Relaxed structures from a DFT study of Na on Ga's site in GaAs (F-43m)

They can include metastable forms and reference structures, such as a clean host or a free molecule. Learned potentials proposed many of the starting structures, and made any amorphous part.

A periodic cell (As108Ga107Na, charge -2), relaxed in HSE06:
216
Lattice="0 0 -17.0037 17.0042 0 0 0 -17.0043 0" pbc="T T T"
Ga 5.69 -11.315 -17
Ga 11.315 -5.69 -17
Na 0.004 -0.004 -17
Ga 2.851 -14.154 -16.947
Ga 14.154 -2.85 -16.947
As 7.081 -15.587 -15.588
As 12.774 -15.59 -15.588
As 9.92 -12.753 -15.585
As 15.59 -12.773 -15.588
As 4.289 -12.714 -15.587
As 1.416 -9.922 -15.588
As 7.097 -9.906 -15.581
As 12.753 -9.92 -15.585
As 4.25 -7.083 -15.586
As 9.906 -7.097 -15.581
As 15.588 -7.081 -15.588
As 7.083 -4.25 -15.586
As 12.714 -4.289 -15.587
As 1.412 -4.228 -15.591
As 4.229 -1.412 -15.591
As 9.922 -1.416 -15.588
As 1.503 -15.496 -15.501
As 15.496 -1.503 -15.501
Ga 2.847 -16.946 -14.157
Ga 0.056 -14.154 -14.153
Ga 5.667 -14.166 -14.166
Ga 11.35 -14.184 -14.182
Ga 14.184 -11.35 -14.183
Ga 2.838 -11.336 -14.166
Ga 8.505 -11.338 -14.168
Ga 0 -8.502 -14.171
Ga 5.666 -8.498 -14.169
Ga 11.338 -8.505 -14.168
Ga 2.819 -5.652 -14.185
Ga 8.498 -5.665 -14.169
Ga 14.166 -5.667 -14.166
Ga 5.652 -2.819 -14.185
Ga 11.336 -2.838 -14.166
Ga 16.947 -2.847 -14.157
Ga 14.154 -0.056 -14.153
Ga 8.502 0 -14.171
As 9.92 -15.585 -12.752
As 15.59 -15.589 -12.774
As 12.757 -12.757 -12.757
As 9.921 -9.92 -12.751
As 15.586 -9.92 -12.752
As 1.418 -7.083 -12.754
As 7.083 -7.083 -12.751
As 4.245 -4.245 -12.758
As 1.412 -1.412 -12.775
As 7.083 -1.418 -12.754
As 4.288 -15.587 -12.716
As 1.417 -12.714 -12.715
As 7.089 -12.75 -12.749
As 4.254 -9.914 -12.75
As 12.75 -7.089 -12.749
As 9.914 -4.254 -12.75
As 15.587 -4.288 -12.716
As 12.714 -1.417 -12.715
Ga 2.819 -2.819 -11.352
Ga 0 0.001 -11.355
Ga 5.689 -17 -11.315
Ga 2.838 -14.166 -11.337
Ga 8.505 -14.169 -11.337
Ga 14.184 -14.184 -11.349
Ga 0.004 -11.315 -11.314
Ga 5.669 -11.335 -11.335
Ga 11.342 -11.342 -11.34
Ga 2.835 -8.498 -11.338
Ga 8.502 -8.502 -11.337
Ga 14.169 -8.505 -11.337
Ga 5.662 -5.662 -11.342
Ga 11.336 -5.668 -11.335
Ga 17 -5.688 -11.315
Ga 8.498 -2.835 -11.338
Ga 14.166 -2.838 -11.337
Ga 11.315 -0.003 -11.314
As 1.416 -15.587 -9.923
As 7.097 -15.581 -9.907
As 12.753 -15.586 -9.919
As 9.921 -12.751 -9.92
As 15.586 -12.753 -9.919
As 4.254 -12.75 -9.915
As 1.423 -9.906 -9.907
As 7.086 -9.918 -9.918
As 12.751 -9.921 -9.92
As 4.253 -7.083 -9.921
As 9.918 -7.086 -9.918
As 15.582 -7.097 -9.907
As 1.418 -4.25 -9.921
As 7.083 -4.253 -9.921
As 12.75 -4.254 -9.915
As 4.25 -1.418 -9.921
As 9.906 -1.423 -9.907
As 15.588 -1.416 -9.923
Ga 0 -14.172 -8.501
Ga 5.667 -14.169 -8.499
Ga 11.339 -14.169 -8.504
Ga 2.835 -11.338 -8.499
Ga 8.503 -11.337 -8.501
Ga 14.17 -11.339 -8.504
Ga 0 -8.503 -8.501
Ga 5.667 -8.502 -8.502
Ga 11.337 -8.503 -8.501
Ga 2.835 -5.665 -8.506
Ga 8.502 -5.667 -8.502
Ga 14.169 -5.666 -8.499
Ga 0 -2.832 -8.502
Ga 5.666 -2.835 -8.506
Ga 11.338 -2.835 -8.499
Ga 2.833 0 -8.502
Ga 8.503 0.001 -8.501
Ga 14.172 0 -8.501
As 4.251 -15.585 -7.084
As 9.908 -15.582 -7.096
As 15.589 -15.589 -7.081
As 1.419 -12.753 -7.084
As 7.084 -12.751 -7.083
As 12.751 -12.751 -7.087
As 4.253 -9.92 -7.083
As 9.919 -9.919 -7.085
As 15.582 -9.908 -7.096
As 1.423 -7.097 -7.098
As 7.086 -7.086 -7.086
As 12.752 -7.084 -7.083
As 4.254 -4.254 -7.09
As 9.921 -4.253 -7.083
As 15.586 -4.251 -7.084
As 1.416 -1.416 -7.082
As 7.097 -1.423 -7.098
As 12.753 -1.419 -7.084
Ga 11.317 -17.001 -5.687
Ga 2.821 -14.184 -5.654
Ga 8.5 -14.169 -5.665
Ga 14.168 -14.168 -5.665
Ga 5.664 -11.342 -5.662
Ga 11.337 -11.337 -5.667
Ga 17.001 -11.317 -5.687
Ga 2.835 -8.505 -5.666
Ga 8.503 -8.503 -5.667
Ga 14.17 -8.5 -5.665
Ga 0.004 -5.69 -5.689
Ga 5.669 -5.668 -5.669
Ga 11.342 -5.663 -5.662
Ga 2.838 -2.838 -5.668
Ga 8.505 -2.835 -5.666
Ga 14.184 -2.821 -5.654
Ga 5.69 -0.003 -5.689
Ga 0.001 -0.001 -5.648
As 7.085 -15.586 -4.251
As 12.718 -15.589 -4.286
As 9.917 -12.751 -4.253
As 15.589 -12.718 -4.286
As 1.419 -9.92 -4.251
As 7.084 -9.921 -4.253
As 12.751 -9.917 -4.253
As 4.254 -7.089 -4.254
As 9.921 -7.084 -4.253
As 15.586 -7.084 -4.251
As 1.417 -4.289 -4.29
As 7.089 -4.254 -4.254
As 4.289 -1.417 -4.29
As 9.92 -1.419 -4.251
As 1.415 -15.59 -4.231
As 4.247 -12.757 -4.247
As 12.757 -4.247 -4.247
As 15.59 -1.415 -4.231
Ga 14.158 -16.951 -2.846
Ga 5.655 -14.184 -2.82
Ga 11.339 -14.168 -2.836
Ga 16.951 -14.158 -2.846
Ga 2.821 -11.35 -2.82
Ga 8.5 -11.339 -2.835
Ga 14.168 -11.339 -2.836
Ga 0 -8.503 -2.832
Ga 5.667 -8.505 -2.835
Ga 11.339 -8.5 -2.835
Ga 2.838 -5.667 -2.838
Ga 8.505 -5.666 -2.835
Ga 14.184 -5.654 -2.82
Ga 0.056 -2.85 -2.85
Ga 5.667 -2.838 -2.838
Ga 11.35 -2.821 -2.82
Ga 2.851 -0.056 -2.85
Ga 8.503 0 -2.832
As 15.503 -15.503 -1.502
As 1.503 -1.503 -1.508
As 4.23 -15.589 -1.415
As 9.923 -15.589 -1.415
As 1.415 -12.773 -1.414
As 7.085 -12.753 -1.419
As 12.718 -12.718 -1.415
As 4.251 -9.92 -1.419
As 9.908 -9.908 -1.422
As 15.589 -9.923 -1.415
As 1.416 -7.081 -1.417
As 7.097 -7.097 -1.423
As 12.753 -7.084 -1.418
As 4.288 -4.288 -1.417
As 9.92 -4.251 -1.419
As 15.589 -4.23 -1.415
As 7.081 -1.416 -1.417
As 12.773 -1.415 -1.414
Ga 14.158 -14.158 -0.054
Ga 2.847 -2.847 -0.058
Ga 8.503 -14.172 0
Ga 0.001 -11.356 0.001
Ga 11.317 -11.317 -0.003
Ga 2.833 -8.502 0
Ga 8.503 -8.503 0
Ga 14.172 -8.503 0
Ga 5.689 -5.688 -0.004
Ga 0 -5.649 0
Ga 8.502 -2.832 0
Ga 5.649 0.001 0
Ga 11.356 -0.001 0.001

A periodic cell (As108Ga107Na), relaxed in HSE06:
216
Lattice="0 0 -17.0037 17.0042 0 0 0 -17.0043 0" pbc="T T T"
Ga 2.834 -14.165 -17
Ga 14.108 -14.182 -16.977
Ga 16.991 -11.351 -16.991
Ga 2.831 -8.51 -17.002
Ga 0 -5.677 -17.002
As 15.875 -1.676 -15.872
As 1.418 -15.567 -15.569
As 7.087 -15.584 -15.588
As 12.762 -15.616 -15.578
As 15.581 -12.775 -15.583
As 4.253 -12.748 -15.586
As 9.908 -12.743 -15.587
As 1.413 -9.924 -15.587
As 7.085 -9.919 -15.589
As 12.754 -9.927 -15.586
As 4.263 -7.101 -15.592
As 9.918 -7.09 -15.589
As 15.586 -7.089 -15.586
As 1.462 -4.292 -15.594
As 7.083 -4.251 -15.591
As 12.751 -4.254 -15.588
As 4.256 -1.415 -15.588
As 9.914 -1.39 -15.613
Ga 5.668 -14.17 -14.17
Ga 11.363 -14.182 -14.232
Ga 14.171 -11.354 -14.169
Ga 2.836 -11.334 -14.167
Ga 8.5 -11.334 -14.174
Ga 0 -8.509 -14.166
Ga 5.67 -8.516 -14.171
Ga 11.337 -8.51 -14.173
Ga 2.864 -5.698 -14.16
Ga 8.477 -5.694 -14.18
Ga 14.171 -5.674 -14.169
Ga 11.261 -2.872 -14.212
Ga 5.668 -2.837 -14.17
Na 14.171 -0.419 -14.169
Ga 2.834 -0.001 -14.174
Ga 8.501 0 -14.166
Ga 16.976 -14.182 -14.116
Ga 0.079 -2.881 -14.136
As 4.248 -15.584 -12.753
As 9.918 -15.565 -12.773
As 15.587 -15.615 -12.753
As 12.757 -12.775 -12.759
As 1.426 -12.744 -12.752
As 7.083 -12.748 -12.754
As 9.922 -9.924 -12.753
As 15.586 -9.925 -12.754
As 1.419 -7.09 -12.751
As 12.754 -7.089 -12.754
As 15.588 -4.254 -12.752
As 7.079 -1.414 -12.753
As 4.252 -9.918 -12.75
As 7.076 -7.098 -12.747
As 4.254 -4.252 -12.749
As 9.882 -4.284 -12.744
As 1.421 -1.395 -12.731
As 12.469 -1.676 -12.465
Ga 14.224 -14.182 -11.364
Ga 5.665 -17 -11.334
Ga 0.006 -16.926 -11.33
Ga 11.267 -16.94 -11.27
Ga 2.834 -14.164 -11.332
Ga 8.503 -14.166 -11.341
Ga 11.349 -11.351 -11.349
Ga 0.003 -11.338 -11.333
Ga 5.67 -11.335 -11.335
Ga 2.835 -8.505 -11.331
Ga 8.507 -8.51 -11.337
Ga 14.174 -8.509 -11.336
Ga 0.007 -5.672 -11.329
Ga 5.668 -5.671 -11.333
Ga 11.338 -5.677 -11.336
Ga 14.204 -2.881 -11.256
Ga 2.836 -2.83 -11.334
Ga 8.489 -2.83 -11.334
As 1.449 -15.58 -9.887
As 7.083 -15.582 -9.92
As 12.771 -15.567 -9.918
As 9.922 -12.752 -9.922
As 4.255 -12.748 -9.917
As 15.588 -12.744 -9.91
As 1.42 -9.919 -9.916
As 7.087 -9.919 -9.918
As 12.753 -9.924 -9.923
As 4.251 -7.085 -9.917
As 9.918 -7.089 -9.918
As 15.589 -7.09 -9.917
As 7.083 -4.255 -9.915
As 12.746 -4.292 -9.874
As 1.419 -4.248 -9.917
As 4.254 -1.416 -9.916
As 9.881 -1.421 -9.881
As 15.609 -1.395 -9.915
Ga 8.477 -16.992 -8.476
Ga 0.004 -14.164 -8.502
Ga 5.669 -14.165 -8.502
Ga 11.34 -14.165 -8.502
Ga 2.836 -11.335 -8.5
Ga 8.505 -11.338 -8.504
Ga 14.173 -11.334 -8.5
Ga 0.004 -8.505 -8.501
Ga 5.669 -8.503 -8.502
Ga 11.338 -8.51 -8.505
Ga 2.834 -5.669 -8.502
Ga 8.503 -5.671 -8.502
Ga 14.18 -5.698 -8.472
Ga 0.002 -2.83 -8.5
Ga 5.666 -2.835 -8.501
Ga 11.334 -2.832 -8.489
Ga 2.85 0.001 -8.486
Ga 14.166 -0.001 -8.501
As 4.258 -15.581 -7.078
As 9.919 -15.581 -7.083
As 15.587 -15.584 -7.088
As 1.419 -12.748 -7.081
As 7.085 -12.75 -7.086
As 12.754 -12.748 -7.083
As 4.252 -9.918 -7.084
As 9.918 -9.919 -7.087
As 15.59 -9.918 -7.084
As 1.419 -7.085 -7.085
As 7.085 -7.085 -7.085
As 12.748 -7.101 -7.073
As 4.251 -4.253 -7.085
As 9.915 -4.255 -7.082
As 15.591 -4.252 -7.082
As 1.42 -1.416 -7.082
As 7.074 -1.422 -7.075
As 12.752 -1.415 -7.08
Ga 0.002 -17 -5.671
Ga 5.668 -16.996 -5.668
Ga 11.334 -16.999 -5.665
Ga 2.834 -14.165 -5.667
Ga 8.502 -14.164 -5.668
Ga 14.17 -14.17 -5.668
Ga 0.001 -11.335 -5.666
Ga 5.668 -11.335 -5.668
Ga 11.335 -11.334 -5.669
Ga 2.834 -8.503 -5.667
Ga 8.502 -8.503 -5.669
Ga 14.169 -8.516 -5.666
Ga 0.003 -5.671 -5.668
Ga 5.668 -5.669 -5.668
Ga 11.334 -5.672 -5.666
Ga 2.835 -2.835 -5.67
Ga 8.501 -2.835 -5.666
Ga 14.17 -2.837 -5.668
As 1.416 -15.582 -4.253
As 7.077 -15.58 -4.259
As 4.25 -12.75 -4.251
As 9.917 -12.747 -4.255
As 15.586 -12.748 -4.253
As 7.084 -9.918 -4.252
As 12.751 -9.919 -4.251
As 4.251 -7.085 -4.251
As 9.917 -7.086 -4.251
As 15.593 -7.098 -4.26
As 1.421 -4.255 -4.253
As 7.085 -4.254 -4.251
As 12.749 -4.251 -4.253
As 4.261 -1.422 -4.262
As 9.914 -1.415 -4.255
As 15.587 -1.414 -4.257
As 12.752 -15.584 -4.249
As 1.418 -9.919 -4.249
Ga 2.86 -16.992 -2.859
Ga 14.16 -5.694 -2.859
Ga 8.486 -17.001 -2.85
Ga 5.668 -14.164 -2.834
Ga 11.332 -14.162 -2.834
Ga 16.999 -14.166 -2.833
Ga 2.832 -11.338 -2.831
Ga 8.501 -11.335 -2.835
Ga 14.166 -11.334 -2.836
Ga -0.001 -8.51 -2.829
Ga 5.667 -8.503 -2.834
Ga 11.332 -8.506 -2.835
Ga 2.834 -5.671 -2.833
Ga 8.502 -5.669 -2.834
Ga 0.002 -2.83 -2.847
Ga 5.67 -2.835 -2.835
Ga 11.333 -2.828 -2.836
Ga 14.174 0 -2.835
As 15.596 -4.284 -1.455
As 1.455 -1.421 -1.455
As 4.253 -15.581 -1.417
As 9.887 -15.578 -1.449
As 15.567 -15.565 -1.418
As 1.414 -12.752 -1.415
As 7.081 -12.747 -1.419
As 12.753 -12.743 -1.428
As 4.249 -9.919 -1.418
As 9.917 -9.919 -1.419
As 15.587 -9.924 -1.414
As 1.418 -7.089 -1.418
As 7.085 -7.086 -1.419
As 12.751 -7.09 -1.418
As 4.254 -4.255 -1.421
As 9.917 -4.247 -1.42
As 7.081 -1.415 -1.422
As 12.727 -1.39 -1.422
Ga 0.066 -16.94 -0.069
Ga 14.128 -2.872 -0.075
Ga 5.671 -16.999 -0.002
Ga 11.333 -16.914 -0.003
Ga 8.502 -14.162 -0.004
Ga 5.667 -11.334 -0.001
Ga 11.333 -11.341 -0.004
Ga 8.501 -8.506 -0.004
Ga 14.167 -8.51 0.001
Ga 5.67 -5.672 -0.002
Ga 11.329 -5.672 -0.008
Ga 2.847 -2.832 -0.002
Ga 8.5 -2.828 -0.003

A periodic cell (As108Ga107Na, charge -1, net moment 1 μB), relaxed in HSE06:
216
Lattice="0 0 -17.0037 17.0042 0 0 0 -17.0043 0" pbc="T T T"
Ga 5.672 -17.002 -17.001
Ga 11.317 -16.93 -16.989
Ga 2.829 -14.17 -16.995
Ga 14.091 -14.156 -16.989
Ga 16.988 -11.35 -16.987
Ga 2.83 -8.509 -17
Ga 14.164 -8.51 -17.001
Ga 5.67 -5.669 -17
Ga 11.331 -5.668 -16.995
Ga 17.001 -5.68 -16.999
Ga 2.842 -2.836 -16.999
Ga 8.511 -2.823 -16.987
As 15.932 -1.767 -15.931
As 1.41 -15.564 -15.56
As 7.087 -15.589 -15.583
As 12.725 -15.564 -15.611
As 4.252 -12.751 -15.584
As 15.581 -12.772 -15.581
As 9.901 -12.74 -15.583
As 1.414 -9.923 -15.585
As 7.08 -9.919 -15.587
As 12.75 -9.926 -15.583
As 4.266 -7.105 -15.59
As 9.913 -7.091 -15.584
As 15.583 -7.092 -15.583
As 1.463 -4.302 -15.585
As 7.084 -4.253 -15.585
As 12.725 -4.249 -15.56
As 4.253 -1.417 -15.583
As 9.934 -1.416 -15.581
Na 14.387 -0.22 -14.379
Ga 5.669 -14.174 -14.167
Ga 11.342 -14.181 -14.213
Ga 14.168 -11.355 -14.166
Ga 2.85 -11.321 -14.164
Ga 8.494 -11.333 -14.172
Ga -0.002 -8.51 -14.163
Ga 5.674 -8.512 -14.164
Ga 11.335 -8.507 -14.167
Ga 2.867 -5.705 -14.157
Ga 8.482 -5.688 -14.164
Ga 14.17 -5.667 -14.17
Ga 5.671 -2.837 -14.163
Ga 2.828 -0.004 -14.17
Ga 8.517 -0.002 -14.166
Ga 16.996 -14.15 -14.093
Ga 0.072 -2.911 -14.111
Ga 11.312 -2.83 -14.093
As 4.246 -15.588 -12.75
As 9.936 -15.592 -12.754
As 12.753 -12.774 -12.754
As 15.583 -9.925 -12.75
As 7.086 -1.418 -12.75
As 15.62 -15.558 -12.726
As 7.086 -12.757 -12.749
As 1.448 -12.72 -12.746
As 4.259 -9.913 -12.745
As 9.918 -9.925 -12.749
As 1.415 -7.09 -12.746
As 7.074 -7.098 -12.745
As 12.749 -7.084 -12.75
As 4.251 -4.253 -12.745
As 9.881 -4.286 -12.746
As 15.56 -4.248 -12.729
As 12.72 -1.454 -12.726
As 1.409 -1.395 -12.729
Ga 16.993 -16.931 -11.317
Ga 2.832 -14.167 -11.328
Ga 8.514 -14.185 -11.345
Ga 14.212 -14.181 -11.343
Ga 11.346 -11.353 -11.345
Ga 0.001 -11.337 -11.327
Ga 5.671 -11.341 -11.333
Ga 2.832 -8.505 -11.329
Ga 8.503 -8.51 -11.333
Ga 14.167 -8.506 -11.335
Ga 5.666 -5.671 -11.329
Ga 11.328 -5.67 -11.327
Ga 16.995 -5.667 -11.333
Ga 2.828 -2.83 -11.333
Ga 8.498 -2.84 -11.327
Ga 14.093 -2.827 -11.317
Ga 5.668 -0.002 -11.335
Ga 11.342 -0.047 -11.343
As 1.446 -15.585 -9.884
As 7.086 -15.588 -9.918
As 12.754 -15.593 -9.938
As 4.255 -12.753 -9.914
As 9.92 -12.759 -9.921
As 15.584 -12.739 -9.902
As 1.417 -9.918 -9.911
As 7.084 -9.923 -9.915
As 12.75 -9.924 -9.918
As 4.247 -7.086 -9.913
As 9.914 -7.093 -9.914
As 15.584 -7.089 -9.913
As 7.079 -4.256 -9.911
As 12.747 -4.284 -9.884
As 1.41 -4.249 -9.916
As 4.251 -1.418 -9.913
As 9.9 -1.419 -9.902
As 15.579 -1.414 -9.937
Ga 0 -14.167 -8.5
Ga 5.671 -14.172 -8.502
Ga 11.346 -14.185 -8.515
Ga 2.834 -11.338 -8.499
Ga 8.505 -11.344 -8.504
Ga 14.172 -11.332 -8.494
Ga -0.001 -8.503 -8.499
Ga 5.667 -8.505 -8.499
Ga 11.333 -8.51 -8.502
Ga 2.828 -5.667 -8.502
Ga 8.499 -5.673 -8.499
Ga 14.164 -5.687 -8.483
Ga 5.664 -2.838 -8.499
Ga 11.328 -2.839 -8.5
Ga 16.987 -2.821 -8.513
Ga 2.848 0.001 -8.483
Ga 8.494 -0.006 -8.494
Ga 14.167 -0.001 -8.517
As 4.258 -15.584 -7.074
As 9.918 -15.588 -7.087
As 15.583 -15.588 -7.088
As 1.417 -12.751 -7.08
As 7.085 -12.754 -7.084
As 12.75 -12.757 -7.087
As 4.249 -9.92 -7.081
As 9.915 -9.923 -7.084
As 15.588 -9.917 -7.079
As 1.415 -7.084 -7.082
As 7.081 -7.088 -7.081
As 12.746 -7.097 -7.075
As 4.246 -4.254 -7.082
As 9.912 -4.256 -7.08
As 15.585 -4.252 -7.085
As 1.413 -1.419 -7.085
As 7.078 -1.422 -7.08
As 12.75 -1.417 -7.088
Ga 17.002 -17.002 -5.671
Ga 2.832 -14.168 -5.666
Ga 8.503 -14.172 -5.671
Ga 14.167 -14.173 -5.668
Ga -0.001 -11.338 -5.665
Ga 5.667 -11.339 -5.666
Ga 11.333 -11.342 -5.671
Ga 2.831 -8.504 -5.665
Ga 8.5 -8.506 -5.666
Ga 14.164 -8.511 -5.671
Ga 5.665 -5.67 -5.665
Ga 11.329 -5.671 -5.666
Ga 17 -5.667 -5.67
Ga 2.828 -2.835 -5.67
Ga 8.499 -2.838 -5.665
Ga 14.163 -2.836 -5.671
Ga 5.672 0.002 -5.671
Ga 11.335 -0.002 -5.668
As 1.413 -15.584 -4.251
As 7.075 -15.584 -4.259
As 9.914 -12.753 -4.255
As 15.584 -12.751 -4.252
As 12.746 -9.914 -4.259
As 15.59 -7.101 -4.264
As 1.416 -4.254 -4.25
As 12.746 -4.252 -4.251
As 4.263 -1.425 -4.264
As 9.912 -1.418 -4.252
As 15.582 -1.417 -4.254
As 12.749 -15.588 -4.247
As 4.248 -12.753 -4.248
As 1.416 -9.921 -4.247
As 7.082 -9.92 -4.249
As 4.248 -7.087 -4.248
As 9.914 -7.087 -4.248
As 7.082 -4.255 -4.247
Ga 2.864 -16.995 -2.862
Ga 14.156 -5.702 -2.862
Ga 5.667 -14.168 -2.832
Ga 11.329 -14.167 -2.83
Ga 16.995 -14.17 -2.828
Ga 2.829 -11.341 -2.829
Ga 8.5 -11.339 -2.834
Ga 14.164 -11.322 -2.847
Ga 5.666 -8.504 -2.831
Ga 11.329 -8.506 -2.832
Ga 17.001 -8.509 -2.829
Ga 2.831 -5.67 -2.831
Ga 8.502 -5.668 -2.829
Ga 5.67 -2.835 -2.829
Ga 11.332 -2.829 -2.828
Ga 16.999 -2.833 -2.842
Ga 8.484 0.001 -2.847
Ga 14.17 -0.004 -2.828
As 15.586 -4.295 -1.457
As 1.457 -1.42 -1.457
As 4.251 -15.584 -1.414
As 9.885 -15.586 -1.445
As 15.558 -15.564 -1.41
As 1.411 -12.754 -1.411
As 7.081 -12.751 -1.417
As 12.747 -12.723 -1.445
As 4.247 -9.921 -1.416
As 9.912 -9.919 -1.417
As 15.585 -9.923 -1.415
As 1.417 -7.09 -1.417
As 7.083 -7.086 -1.416
As 12.745 -7.09 -1.414
As 4.251 -4.256 -1.417
As 9.915 -4.249 -1.411
As 7.084 -1.42 -1.415
As 12.725 -1.393 -1.41
Ga 0.065 -16.944 -0.067
Ga 14.105 -2.904 -0.066
Ga 8.501 -14.167 0
Ga 5.666 -11.338 0.001
Ga 11.328 -11.34 0
Ga 8.499 -8.505 0.001
